Ge2Si5C (P3m1), Ga_Si (site 3 of 5), dopant: Ga, 20% by DFT-LDA -> N(E) within ~0.4 eV of EF 0.164 states/eV per atom
CsRb2BiF6 (R3), neutral H_i, 40-site supercell, all Δμ = 0 relative to the elemental phases by MS0 (remark: doubtful: it includes the strain energy of another functional's geometry) -> ΔEf 2.32 eV